Calculated properties

crystal	symmetry	method	colour CIELAB (L*)	colour CIELAB (a*)	colour CIELAB (b*)	colour CIELAB (C*)
YMg7Zn5	Imm2	r2SCAN	90	0.00	0.00	0.00
AgPt2Se4	Fd-3m	r2SCAN	70	1	-5	5
Sr3Ag4Si2	C2/m	r2SCAN	83	-3	9	10
Y2Ni	Pnma, No. 62	r2SCAN	76	-2	6	6
Li8Hg2In	R-3m	r2SCAN	93	-12	34	36
Mg5Ag6Au	Immm, No. 71	r2SCAN	85	7	-5	8
Sc2Mo3Si4	P21/c, No. 14	r2SCAN	76	0.00	1	1
WRuP	Pnma, No. 62	r2SCAN	79	-4	3	5
Ca2Zn4GaSi3	P-4m2	r2SCAN	75	1	-6	6
Y2SnAs	Cmcm, No. 63	r²SCAN+rVV10	69	-1	-1	2
EuCuOSe	P4/nmm, No. 129	r2SCAN	49	7	-6	9
K2Pd3Ag	R-3m	r2SCAN	77	0.00	4	4
Au9Sn	C2/m, No. 12	r2SCAN	86	7	11	13
Zr3IrPt2Al3	P-62m, No. 189	r2SCAN	76	0.00	4	4
La2In3Bi3	Pmmm, No. 47	r²SCAN+rVV10	84	2	4	4
La2Ir4Sn3Ge	P-4m2, No. 115	r2SCAN	74	4	2	4